Computed values

According to rev-vdW-DF2, conversion of surface-bound cyclo[CCCH(O)CHCHCH] to cyclo[CCCCH(O)CHCH] by O adatoms, with OH* as co-product, on Mo(321) (remark: this method missed its lab check) has an Ea relative to separately adsorbed reactants of 1.88 eV.
According to rev-vdW-DF2, adsorbed MoCl4 + adsorbed H → adsorbed MoCl3 + adsorbed HCl on Si-terminated Mo3Si(110) (remark: this method missed its lab check; the saddle is only one stage's, and another may be higher; DFT didn't follow the whole path) has an Ea relative to separately adsorbed reactants of 0.93 eV.
At the optB88-vdW//rev-vdW-DF2 level, the reaction Ti(CH3CH(CH2)CH3)(CH3)Cl2* + H* → Ti(CH3)Cl2* + CH3CH(CH3)CH3* on Al-terminated Al3Ti(110) (remark: the same calculation in rev-vdW-DF2 missed its lab check) shows an Ea relative to separately adsorbed reactants of 0.84 eV.
According to RPBE//rev-vdW-DF2, the reaction IrCl2* + H* → IrCl* + HCl* on Si-terminated IrSi(011) (axes b < a < c) has an Ea relative to separately adsorbed reactants of 0.77 eV.
According to rev-vdW-DF2, the reaction CH3C(CH3)N* + O* → CH3C(CH2)N* + OH* on the Ni(111) surface (remark: this method missed its lab check) has an Ea relative to separately adsorbed reactants of 0.99 eV.
According to r2SCAN+rVV10//rev-vdW-DF2, the reaction step from Zn(C2H5)* and RhF6* to Zn(C2H5)F* and RhF5* on the Rh(111) facet (remark: the same calculation in rev-vdW-DF2 missed its lab check; the energy of spin polarization is rev-vdW-DF2's; the saddle is only one stage's, and another may be higher; DFT didn't follow the whole path; the slab's lower magnetic state isn't used; the top lies below the separated reactants or products) has an Ea relative to separately adsorbed reactants of -0.70 eV.
At the rev-vdW-DF2 level, the reaction Ti(N(CH3)2)2Cl2* + H* → Ti(N(CH3)2)Cl2* + HN(CH3)2* on Al-terminated γ-TiAl(110) (remark: this method missed its lab check) shows an Ea relative to separately adsorbed reactants of 1.60 eV.
According to r2SCAN+rVV10//rev-vdW-DF2, the surface reaction Ni(TMEDA)Cl2(ads) + Al(CH3)2(ads) → Ni(TMEDA)Cl(ads) + Al(CH3)2Cl(ads) on NiAl(110) with Al/Ni termination (tmeda: tetramethylethylenediamine) (remark: the same calculation in rev-vdW-DF2 missed its lab check; only an estimate, as no saddle converged; further bonds break past the saddle) has an Ea relative to separately adsorbed reactants of 0.04 eV.
At the rev-vdW-DF2 level, the reaction CHCHCCH* + O* → CHCCHC* + OH* on Ru(10-11) (remark: this method missed its lab check) shows an Ea relative to separately adsorbed reactants of 1.42 eV.
At the RPBE//rev-vdW-DF2 level, the reaction CuH* + H* → Cu* + H2* on Cu(111) shows an Ea relative to separately adsorbed reactants of 0.72 eV.
At the optB88-vdW//rev-vdW-DF2 level, the surface step WOF4* + SiH3* → WOF3* + SiH3F* on the silicon-terminated (112) face of tetragonal WSi2 (remark: the same calculation in rev-vdW-DF2 missed its lab check; the path may rise further; only an estimate, as no saddle converged) shows an Ea relative to separately adsorbed reactants of 0.28 eV.
At the rev-vdW-DF2 level, the reaction MoH2Cp2* + H* → MoH2(Cp)* + CpH* on Si-terminated tetragonal MoSi2(112) (remark: this method missed its lab check; the path may rise further; only an estimate, as no saddle converged; further bonds break past the saddle) shows an Ea relative to separately adsorbed reactants of 1.77 eV.
At the RPBE//rev-vdW-DF2 level, the reaction CCHCHCHC* + O* → CCHCHCC* + OH* on the Ir(211) surface shows an Ea relative to separately adsorbed reactants of 1.64 eV.
At the RPBE//rev-vdW-DF2 level, the reaction Sc(acac)2* + H* → Sc(acac)* + Hacac* on Al/Sc-terminated Al3Sc(111) (Hacac: acetylacetone (enol), acac: acetylacetonate) (remark: the saddle is only one stage's, and another may be higher; the barrier may be too low, as DFT didn't follow the whole path; DFT didn't follow the whole path; the saddle is mainly another motion than the bond's breaking) shows an Ea relative to separately adsorbed reactants of 1.68 eV.
At the RPBE//rev-vdW-DF2 level, the reaction Pt(Cp)* + H* → Pt* + CpH* on Si-terminated PtSi(011) (axes b < a < c) (remark: only an estimate, as no saddle converged) shows an Ea relative to separately adsorbed reactants of 1.40 eV.
At the rev-vdW-DF2 level, RuH* + H* → Ru* + H2* on an Al-terminated RuAl(100) slab (remark: this method missed its lab check; the saddle is only one stage's, and another may be higher; DFT didn't follow the whole path; the top lies below the separated reactants or products) shows an Ea relative to separately adsorbed reactants of 0.03 eV.